First-principles data

Formula & Symmetry & Case & Functional & Remark & Result \\
\hline
modified-fluorite ruthenium oxide & - & oxygen-site carbon (C$_{O}$), 1 out of 16 & PBEsol & - & mean density of states in a window of roughly ±0.4 eV centred on E$_F$ 0.544 states/eV per atom \\
NbRb$_2$O$_3$F & - & thin film exposing the (100) face, approximately 10 Å thick, with Na on the outermost Rb sites & PBEsol & - & E$_{vac}$ − E$_{VBM}$ 4.79 eV \\
Ba$_2$VO$_4$ (barium vanadium oxide) & P2$_1$/c, monoclinic & - & r2SCAN & doubtful & theoretical largest energy gap near the Fermi level 3.112 eV \\
NaH4AsO5 & P21/m & Mo substituting for As, 1 in 4 & PBEsol & - & total spin moment per cell 1 Bohr magnetons; largest on-site spin moment 0.458 Bohr magnetons \\